r2SCAN predicts that the 119Sn Mössbauer effect in SnAu5Sr6 (space group No. 71) has an isomer shift at Sn nuclei (CaSnO3 or SnO2 standard) of 2.09 mm/s, a quadrupole splitting ΔE_Q of Sn of 0.72 mm/s, a principal component of the electric field gradient at the tin site of -7.77 ×10²¹ V/m² and a η of the EFG at Sn of 0.84.
r2SCAN gives Ir3RuCa2Ba6O18 (space group No. 8) a n(Ba 5p) per atom summed over filled states of 5.9, a mean energy of the filled barium 5p states measured from the Fermi level of -12.27 eV, a n(Ru 4d) per atom summed over filled states of 5.5, a mean energy of the filled ruthenium 4d states measured from the Fermi level of -4.99 eV, a n(Ir 5d) per atom summed over filled states of 6.3 and a mean energy of the filled iridium 5d states measured from the Fermi level of -4.80 eV.
r2SCAN predicts that Ag8In2Sn (space group C2/m) has a n(Ag 4d) per atom summed over filled states of 9.8, a mean energy of the filled silver 4d states measured from the Fermi level of -5.15 eV, a n(In 5s) per atom summed over filled states of 1.3, a mean energy of the filled indium 5s states measured from the Fermi level of -5.95 eV, a n(In 5p) per atom summed over filled states of 2.5 and a mean energy of the filled indium 5p states measured from the Fermi level of -3.45 eV.
r2SCAN gives zircon-type thorium orthogermanate an electron DOS mass m_de of 0.58 m_0, an effective density of states for electrons at T = 300 K of 1.1e+19 cm^-3, a splitting between the lowest and second-lowest conduction bands of 1.13 eV, a m_h* of 1.1 m_0, a density of states effective mass of holes of 7.1 m_0 and an effective density of states for holes at T = 300 K of 4.8e+20 cm^-3.